Within r2SCAN, MgZn<sub>5</sub>Te<sub>6</sub> (P-31m, no. 162) is found to have a density of states within about 0.4 eV of the Fermi level of 0.304 states/eV per atom.
Within r2SCAN+rVV10, Cd6SSeTe4 (P3m1) is found to have a density of states within about 0.4 eV of the Fermi level of 0.277 states/eV per atom.
Within PBEsol+SOC, Mg<sub>5</sub>TaO<sub>6</sub> (C2/m, no. 12) (remark: doubtful: a missing or small moment may come from starting with too little spin, or none) is found to have a density of states within about 0.4 eV of the Fermi level of 0.430 states/eV per atom.
Si<sub>3</sub>MoRu<sub>2</sub> (P4/mmm, no. 123) was studied in WC, where its density of states within about 0.4 eV of the Fermi level equals 0.498 states/eV per atom.
Ga<sub>2</sub>AlSb<sub>3</sub> (F222, no. 22) was studied in HISS, where its density of states within about 0.4 eV of the Fermi level equals 0.295 states/eV per atom.
Sc<sub>2</sub>MoAlGa<sub>2</sub> (C2/m, no. 12) was studied in HSE06, where its density of states within about 0.4 eV of the Fermi level equals 0.495 states/eV per atom, its shear modulus (Hill average) equals 73.33 GPa, its Young's modulus (Hill average) equals 182.0 GPa, its highest zone-centre vibration of the computed cell equals 392.4 cm⁻¹, its energy of mixing from Sc2MoAl3 and Sc2MoGa3 in the R-3m structure equals -6.719 meV/atom and its Poisson's ratio (Hill average) equals 0.241.
Within LDA, IrPdO<sub>4</sub> (Cmmm, no. 65) is found to have a density of states within about 0.4 eV of the Fermi level of 0.651 states/eV per atom and a largest spin moment on one atom of 0.000 μB.
Within r2SCAN+D3(BJ), Ti<sub>2</sub>Mo<sub>2</sub>S<sub>5</sub>Te<sub>3</sub> (P3m1, no. 156) is found to have a density of states within about 0.4 eV of the Fermi level of 0.401 states/eV per atom.
Mg<sub>2</sub>ScAg<sub>3</sub> (P4/mmm, no. 123) was studied in r2SCAN+D3(BJ)-ATM, where its density of states within about 0.4 eV of the Fermi level equals 0.457 states/eV per atom.
In the lab, Fe0.5Co0.5 (B2, Pm-3m) shows an ordered moment of 3 μB (for Fe, ordered alloy, approximate value, polarised neutron diffraction). Within PBEsol, CoFe (R-3m) is found to have a density of states within about 0.4 eV of the Fermi level of 0.869 states/eV per atom, a spin polarisation near the Fermi level of -64.89 %, a highest zone-centre vibration of the computed cell of 273.9 cm⁻¹ and a largest spin moment on one atom of 2.742 μB.
TaNbPd<sub>4</sub> (C2/m, no. 12) was studied in mBEEF, where its density of states within about 0.4 eV of the Fermi level equals 0.589 states/eV per atom and its energy of mixing from TaPd2 and NbPd2 in the Immm structure equals 1.105 meV/atom.
A15 V<sub>3</sub>Au was studied in WC, where its density of states within about 0.4 eV of the Fermi level equals 1.450 states/eV per atom.
BaHfP<sub>2</sub> (C2/m, no. 12) was studied in optB88-vdW, where its density of states within about 0.4 eV of the Fermi level equals 0.206 states/eV per atom.
Zr<sub>3</sub>Ti<sub>3</sub>Ge<sub>2</sub>Si (P-62m, no. 189) was studied in r2SCAN, where its density of states within about 0.4 eV of the Fermi level equals 0.646 states/eV per atom.
Mg<sub>5</sub>CdPt<sub>4</sub>Au<sub>2</sub> (I4/mmm, no. 139) was studied in PBEsol, where its density of states within about 0.4 eV of the Fermi level equals 0.251 states/eV per atom, its highest zone-centre vibration of the computed cell equals 319.1 cm⁻¹ and its energy of mixing from Mg3Pt2Au and Cd3Pt2Au in the P4/mmm structure equals 1.409 meV/atom.
Ba<sub>5</sub>In (P4/mmm, no. 123) was studied in HSE12s, where its density of states within about 0.4 eV of the Fermi level equals 1.320 states/eV per atom.